First-principles data

With r²SCAN, we obtain for InPt6Nb [No. 123] an In 5p PDOS per atom integrated over occupied states of 2.1 and a centroid of the occupied In 5p PDOS (EF = 0) of -4.98 eV.

Calculations on CuGd2FrS4 [No. 63] with r2SCAN+rVV10 yield a maximum spin moment within an atomic sphere of 6.96 Bohr magnetons and an energy by which the best altermagnetic configuration is favored over the best non-altermagnetic one of -3.5 meV per magnetic atom.

Calculations on Ba2Au2SbAs [P-6m2] with r2SCAN+rVV10 yield an imaginary part of the interband dielectric function at 0.5 eV of 5.4, an imaginary part of the interband dielectric function at 0.75 eV of 10, an imaginary part of the interband dielectric function at 1 eV of 6.9, an imaginary part of the interband dielectric function at 1.25 eV of 5.9, an imaginary part of the interband dielectric function at 1.5 eV of 8.0 and an imaginary part of the interband dielectric function at 2 eV of 18.

Calculations on In9Mg3Sr [No. 12] with r²SCAN yield an E_form of -0.18 eV per atom.